Calculated properties

[optB88-vdW] CoAg (11-20) (P-6m2), 6.6 Å thick (remark: doubtful: it includes the strain energy of another functional's geometry): surface energy = 1.3 J/m2
[PET-MAD-S 1.6 (machine-learned potential)] rock-salt PbTe (Fm-3m), neutral Te vacancy, 32-atom cell, Te-rich: defect formation energy = 2.3 eV
[HSE06@PBE] ordered Ga0.5Al0.5N, slab model of the (110) surface, parent-cubic {100} orientation, thickness of about 10 Å, with replacement of the outermost aluminum by yttrium: ionisation energy = 5.6 eV
[DFT (PBEsol)] Ga5N2Sb3 (C2): average DOS within approximately ±0.4 eV of the Fermi level = 0.052 states/eV per atom